| Compound | System | Method | Remark | Average S–Mo ICOHP of added S bonded to 4 Mo [eV] | Mean S-Mo bond order (ICOBI) for added S bonded to 4 Mo |
|---|---|---|---|---|---|
| Mo(211) + 1.0 S/nm² (adsorbed on the bare surface) | 0.97 nm² cell | r²SCAN+rVV10 | from a provisional projection; r2SCAN+rVV10's magnetism here may be an artefact | -2.41 | 0.38 |